Compound	Space group	Case	Method	Remark	Result	experiment
orthorhombic CsY₂CuS₄	Cmcm, orthorhombic	-	DFT (PBEsol)	doubtful	harmonic mean of the directional hole effective masses 0.658 m0	-
h-TiAl₂	-	under uniaxial strain of -2% in the [010] direction	DFT (PBE)	-	maximum distance from Al to its first-shell neighbors 2.878 Å; average strain perpendicular to the loading direction 0.493 %	-
1T-palladium diselenide	-	P = 3 GPa	optB88-vdW	-	DOS within ~0.2 eV of E_F 0.440 states/eV per atom	-
LiAgPbN2	P-4m2	-	DFT (PBE)	-	bulk modulus B_0 69 GPa	-
hexagonal titanium diboride	-	-	DFT (PBE)	-	ΔE_f -1.1 eV per atom	formation enthalpy = -323.8 kJ/mol (298 K)
CsK3Cl4	R-3m	-0.8% uniaxial strain along [11-20]	PBE+D3(BJ)	-	harmonic mean of the directional hole effective masses 1.867 m0	-
Al4SbAs3	Amm2	-	SevenNet-l3i5 (machine-learned potential)	without LO-TO splitting	highest optical phonon frequency at Γ 346 cm⁻¹	-
germanium(IV) selenide (GeSe₂)	-	two-dimensional crystal, strained +1.6% along both in-plane axes	DFT (PBEsol)	-	mean NN distance 2.569 Å; out-of-plane distance between the outermost atoms 2.993 Å; shortest bond length from Se to its first coordination sphere 2.569 Å; maximum distance from Se to its first-shell neighbors 2.569 Å	-
tetragonal Lu₂MnIn₈	P4/mmm, tetragonal	-	DFT (PBE)	-	mean atomic volume 24 Å^3/atom	-
hexagonal SbNbS₄	P6̄m2, hexagonal	-	rVV10	-	DOS within ~0.2 eV of E_F 0.725 states/eV per atom; arithmetic mean of the Voigt and Reuss shear moduli 15.63 GPa; Young's modulus (Voigt–Reuss–Hill average) 41.91 GPa; C11 128.4 GPa; C12 45.98 GPa; C13 16.04 GPa	-
tetragonal Pb₂HfZrO₆	P4/mmm, tetragonal	P = 2 GPa	AM05	-	calculated electronic band gap 2.4 eV	-
tetragonal KLaSn₂O₆	P4/mmm, tetragonal	-1% (110) biaxial strain	r²SCAN+rVV10	-	mean atomic volume 13 Å^3/atom	-
tetragonal HfNbO₄	P4̄m2, tetragonal	under uniaxial strain of -3.6% in the [110] direction	RPBE	-	DOS within ~0.2 eV of E_F 0.651 states/eV per atom	-
monoclinic In₄S₃Se₃	P2/m, monoclinic	-	r²SCAN+rVV10	-	calculated lowest direct band-gap energy E_dir 0.527 eV	-
monoclinic Mg₅ZnO₆	P2/m, monoclinic	under uniaxial strain of -3.6% in the [001] direction	PBE+D3	-	uniaxial stress σ (positive in tension) -10.98 GPa	-
ScAgBr4	P2/m	-	PET-OMat-S+D3(BJ) (machine-learned potential)	-	ΔE_f -1.5 eV per atom	-
orthorhombic SiGe	Pmma, orthorhombic	-	DFT (PBE)	-	lattice constant a 3.956 Å; unit-cell edge length b 3.962 Å; c-axis lattice parameter 5.597 Å; ρ_calc 3.812 g cm⁻³; mean NN distance 2.405 Å; shortest bond length from Si to its first coordination sphere 2.385 Å	-
La5Sn3	P63/mcm	-	DFT (r2SCAN)	-	mean atomic volume 35 Å^3/atom	-
Ag3Au	Pm-3m	on the lattice of Ag3In	DFT (r2SCAN)	doubtful	Fermi-surface average of v_F 10.55 10⁵ m/s	-
rhombohedral Sn₂Si₂CGe₃	R3m, rhombohedral	-1% (0001) biaxial strain	DFT (PBEsol)	-	calculated electronic band gap 0.0 eV	-
orthorhombic B₂NP	Cmm2, orthorhombic	-	optB88-vdW	without LO-TO splitting	highest optical phonon frequency at Γ 1219 cm⁻¹	-
Hf₃S₄Se₂	-	two-dimensional crystal, -1% in-plane uniaxial strain perpendicular to the shortest lattice vector	PBE0@PBE	-	calculated lowest direct band-gap energy E_dir 2.695 eV	-
trigonal CdGeNBi	P3m1, trigonal	-	PET-MAD-S 1.6 (machine-learned potential)	-	mean atomic volume 23 Å^3/atom	-
WSe2	-	sheet	DFT (PBEsol)	-	IP 5.1 eV	-